Q: What does r2SCAN+rVV10 give for a free-standing (-111) film of 5 cation layers cut from monoclinic (P21/c) HfO2 (with 4 × (O replaced by NH) on each face per 44 Å² cell) (remark: not checked against measurements)?
A: The mean cation–N bond length for N with cation coordination number 4, film interior is 2.13 Å and the Bader charge of interior N coordinated by 4 cations, averaged is -1.68 e.

Q: What does DD-PBE0 on HSE06 geometries give for the sulfur–zirconium complex (S_O–Zr_Si) in α-quartz SiO2 (charge +1, spin 1/2, about C1 symmetry, nucleus: O with 2 Si at 1.60 to 1.62 Å, 3.05 Å from the atom with the most spin, the lower in isotropic coupling's size of 2 such)?
A: The ¹⁷O isotropic hyperfine coupling constant is -2.44 MHz, the electron–nuclear dipolar coupling constant T for ¹⁷O (A∥ = A_iso + 2T) is -1.83 MHz, the ¹⁷O CQ is -5.17 MHz and the Voronoi atomic spin population ρ is 0.010 electrons.